First-principles data

When K2LiPSe4 [Fddd] is calculated with r²SCAN+rVV10 shifted to the HSE06 gap, the n (E ∥ a, λ = 589 nm) is 2.15, the index of refraction for b-polarized light (589 nm) is 2.23 and the refractive index n_c at 589 nm is 2.18.
We ran r²SCAN on MgSc2NbN4 [P2/m] and found that its unscreened Drude plasma energy is 4.44 eV, its minimum principal-axis bare plasma energy ħω_p,min is 3.89 eV, its first (lowest) plasmon energy is 1.78 eV, its optical transparency window width ΔE above the plasmon is 0.59 eV, its α_s (opaque sample) is 58 % and its VLT (10 nm film) is 77 %.
We ran r²SCAN on Sc₃Ir₇B₂ [Cmmm] and found that its unscreened Drude plasma energy is 2.75 eV, its minimum principal-axis bare plasma energy ħω_p,min is 2.16 eV, its first (lowest) plasmon energy is 14.56 eV, its α_s (opaque sample) is 46 %, its VLT (10 nm film) is 19 % and its width of the photon-energy range with hyperbolic dispersion is 0.00 eV.
When Sr3RhGa3 [C2/m] is calculated with r²SCAN, the ω_p is 2.33 eV, the r.m.s. Fermi speed is 2.76 ×10⁵ m/s, the ρ_0λ product is 26.8 ×10⁻¹⁶ Ω m², the minimum plasma frequency is 1.43 eV, the maximum Drude plasma frequency is 3.04 eV and the ρλ along the most favorable axis is 16.4 ×10⁻¹⁶ Ω m².
We ran r²SCAN on Mn2TaAl [P4/mmm] and found that its ratio of absorption cross-section to particle volume for a small sphere suspended in water at wavelengths of 400 to 700 nm is 13 μm²/μm³ and its ratio of absorption cross-section to particle volume for a small sphere suspended in water at wavelengths of 700 to 1350 nm is 5.6 μm²/μm³.
When La₅Ni₆ [Cmmm] is calculated with r²SCAN, the interband ε_2 at 0.5 eV is 62, the interband ε_2 at 0.75 eV is 38, the interband ε_2 at 1 eV is 33, the interband ε_2 at 1.25 eV is 29, the interband ε_2 at 1.5 eV is 29 and the interband ε_2 at 2 eV is 25.
We ran HSE06 on C₄H₂Cl₂N₂ [P2₁/c] and found that its calculated min. direct gap is 4.89 eV and its calculated E_gap with SO coupling is 4.89 eV.
When TaRuRhZn [F4̄3m] is calculated with r²SCAN, the real dielectric function ε_1(633 nm) is 12 and the Im(ε) at 633 nm is 26.
We ran r²SCAN on eta-Ta₂N₃ and found that its CIE L* is 66, its a* value is 1, its CIELAB b* (+ yellow, − blue) is -3 and its colour coordinate C* (CIELAB) is 3.
When Cs₂LaNpS₄ [P3̄m1] is calculated with r²SCAN+rVV10, the VB effective density of states at room temperature is 4.7e+19 cm^-3, the energy offset ΔE to the next same-spin valence band is 0.22 eV and the E_VBM − E_VBM(opposite spin) is 2.15 eV.
When Zr₃Pt₃Sb₄ [I4̄3d] is calculated with HSE06, the calculated min. direct gap is 1.37 eV, the calculated E_gap with SO coupling is 1.04 eV and the calculated minimum direct band gap with spin-orbit coupling is 1.25 eV.
We ran r²SCAN on Na₆O(SO₄)₂ [Fm3̄m] and found that its effective mass of electrons is 0.51 m_0.
When Y₂NiRuZn [Imm2] is calculated with r²SCAN, the Ni–Ru nearest-neighbor distance is 2.50 angstrom, the Ni–Zn nearest-neighbor distance is 2.54 angstrom and the Y–Ni nearest-neighbor distance is 2.83 angstrom.
We ran r²SCAN on SrAuGa₂Ge [Imm2] and found that its CIE L* is 78, its a* value is 4, its CIELAB b* (+ yellow, − blue) is 4 and its colour coordinate C* (CIELAB) is 6.
When Cu₂MnGaS₄ [I4̄2m] is calculated with r²SCAN, the width of the photon-energy range with hyperbolic dispersion is 0.00 eV and the interband ε_2 averaged over 800–2500 nm is 4.1.
We ran r²SCAN on Hf3Ru2Au [P4/mmm] and found that its Hf 5d PDOS per atom integrated over occupied states is 2.9, its DOS-weighted average of E − E_F over occupied Hf 5d states is -2.95 eV, its Ru 4d PDOS per atom integrated over occupied states is 7.4, its DOS-weighted average of E − E_F over occupied Ru 4d states is -2.92 eV, its Au 5d PDOS per atom integrated over occupied states is 9.5 and its DOS-weighted average of E − E_F over occupied Au 5d states is -5.43 eV.
When C₁₈H₁₈N₄NiO₆ [P1̄] is calculated with r²SCAN+rVV10, the mean net atomic charge of N from Bader analysis is -1.33 e, the mean net atomic charge of H from Bader analysis is 0.25 e, the mean net atomic charge of Ni from Bader analysis is 1.34 e, the mean net atomic charge of C from Bader analysis is 0.39 e and the mean net atomic charge of O from Bader analysis is -1.25 e.
We ran r²SCAN on MnCo₂Zn [P4/mmm] and found that its spectral position of the reflectivity minimum is 720 nm and its reflectivity at the bottom of the spectral dip is 51 %.
We ran r²SCAN on AlPSeS₃ [P1] and found that its m_h* at 13° from [11̄1] is 0.94 m_0, its m_h* at 16° from [11̄1̄] is 1.5 m_0 and its m_h* at 23° from [111] is 2.3 m_0.
We ran r²SCAN on Sr₂Ni₄Ga₃Si [P4̄m2] and found that its ΔE_f is -0.40 eV atom⁻¹.
We ran r²SCAN+U on KU₃O₉ [Cmmm] and found that its O 2p PDOS per atom integrated over occupied states is 4.5 and its occupied O 2p band center relative to the valence band maximum is -2.91 eV.
When Ta3W13 [Amm2] is calculated with r²SCAN, the maximum ρλ over the transport axes is 13.2 ×10⁻¹⁶ Ω m².
When Tl₂UGeS₄ [P2/m] is calculated with r²SCAN+rVV10, the ΔE_f is -0.90 eV atom⁻¹.
When DyCoGe [Pnma] is calculated with r²SCAN, the Ge quadrupolar coupling magnitude is 19.9 MHz and the max. NQR freq. (Ge) is 3.23 MHz.
We ran r²SCAN on hexagonal PuAl3 [P63/mmc] and found that its N(E_F) including spin-orbit coupling is 0.78 per eV per atom.
We ran r²SCAN on BaCa₃Cu [Pm3̄m] and found that its main component V_zz of the EFG tensor at Ba is 0.00 ×10²¹ V/m², its main component V_zz of the EFG tensor at Ca is -3.97 ×10²¹ V/m², its asymmetry parameter η of the Ca EFG tensor is 0.00, its Ca quadrupolar coupling magnitude is 3.92 MHz, its max. NQR freq. (Ca) is 0.839 MHz and its main component V_zz of the EFG tensor at Cu is 0.00 ×10²¹ V/m².
When Zn₂RhF₈ [C2/m] is calculated with r²SCAN, the spontaneous magnetization is 0.089 T.
We ran r²SCAN shifted to the HSE06 gap on BaCu(SeO₃)₂ [C2/c] and found that its refractive index at 589 nm in a direction 32° from the a axis is 1.69, its refractive index at 589 nm at 31° to the c axis is 1.85 and its index of refraction for b-polarized light (589 nm) is 1.88.
We ran HSE06 on BaMgP₂ [Cm] and found that its calculated band gap E_g is 0.00 eV.
We ran r²SCAN on YCo₄In [F4̄3m] and found that its CIE L* is 80, its a* value is -4, its CIELAB b* (+ yellow, − blue) is 5 and its colour coordinate C* (CIELAB) is 6.
When C7H5CuN6S [P21/c] is calculated with r²SCAN+rVV10, the energy offset between the first and second valence bands is 0.00 eV.
We ran r²SCAN+U on Sr2CoSbO6 [P21/c] and found that its magnitude of m_s(Co) with SOC is 2.98 μB.